First-principles data

Compound	Space group	System	Functional	Remark	Result
hexagonal magnesium aluminum telluride MgAl2Te4	#186	-	rev-vdW-DF2	-	volume 31.1 Å3/atom
takedaite (calcium orthoborate)	-	gap: HSE06, wavelength: 589, thickness: 500	r2SCAN with independent particles and HSE06's gap	-	polarization anisotropy of the absorption onset 0.28 eV; α(589 nm) 0.00 per μm; maximum theoretical power conversion efficiency (PCE) of a solar absorber layer 500 nm thick 0.0 %; high-frequency dielectric constant ε∞ in the independent-particle approximation 2.92; νd 62.9
Cd7P2O4S6F4	P-4	-	r2SCAN+rVV10	-	volumetric mass density 4.33 g cm⁻³; energy relative to the most stable decomposition products 28 meV/atom; cohesive energy 3.73 eV per atom
trigonal gallium aluminum phosphide GaAl5P6	#157	Si dopant on a P site (Si_P)	the study of a defect (r2SCAN+rVV10, against HSE06's band edges, with one trapped carrier's self-interaction removed)	-	defect formation energy at mid-gap under the most favorable growth conditions 1.34 eV
trigonal lead ruthenium oxide Pb3Ru3O10	#164	-	r2SCAN	-	volumetric mass density 8.76 g cm⁻³; energy relative to the most stable decomposition products -4 meV/atom; cohesive energy 4.73 eV per atom; density of states at the Fermi level 0.25 per eV per atom
orthorhombic La2Rh intermetallic	#58	-	r2SCAN	-	volume 33.0 Å3/atom
hexagonal rhodium tin germanide Rh3SnGe2	#191	(11-21) facet	LDA	-	workfunction 4.85 eV
cubic CsBaHO	#216	-	r2SCAN	-	bulk modulus 23 GPa
LiGdHg7Zn7Se8S8	Cm	-	r2SCAN+rVV10	-	bulk modulus 59 GPa
ZnTa2O6	P-31m	-	r2SCAN	-	bulk modulus 175 GPa
cubic cobalt beryllium silicide CoBe4Si	#216	-	PBEsol	-	bulk modulus 159 GPa
trigonal tin germanide SnGe8	#147	-	r2SCAN+rVV10	-	bulk modulus 69 GPa
tetragonal ordered Ba6Zn6Zr0.5Ti0.5S14	#87	-	HSEsol	-	computed electronic band gap 2.23 eV
tetragonal lithium copper gallium telluride Li7CuGa8Te16	#81	-	a fit to the RPA's screening (on r2SCAN's bands)	-	range-separation parameter of the model dielectric function 1.11 Å⁻¹
rhombohedral nickel niobium fluoride NiNb3F18	#155	-	r2SCAN+rVV10	the magnetic order is undecided	magnetic moment per atom 0.14 μB/atom
rhombohedral La4Cu2Ga2Si2BrF	#160	-	r2SCAN+rVV10	-	volume 22.9 Å3/atom
triclinic copper molybdenum oxide Cu2Mo4O13	#2	-	HSE06	-	computed direct gap Eg^dir 1.75 eV
tetragonal Fe2NiPt intermetallic	#139	-	r2SCAN	-	volume 12.6 Å3/atom
NbNF	Imma	-	r2SCAN	-	bulk modulus 117 GPa
HfP2S6	R3	-	r2SCAN+rVV10	-	volumetric mass density 3.43 g cm⁻³; energy relative to the most stable decomposition products -23 meV/atom; cohesive energy 4.37 eV per atom
cubic strontium manganite (SrMnO3)	#221	-	r2SCAN+U	-	shear modulus 129 GPa; modulus of elasticity in tension 314 GPa
monoclinic Bi2Mg3O6(OH)4	#8	-	r2SCAN+rVV10	-	volumetric mass density 5.31 g cm⁻³; energy relative to the most stable decomposition products 68 meV/atom; cohesive energy 4.18 eV per atom
tetragonal zirconium arsenide Zr2As	#139	-	r2SCAN+rVV10	-	volume 19.6 Å3/atom
La2BeO4	I4/mmm	-	r2SCAN	-	formation energy -3.33 eV per atom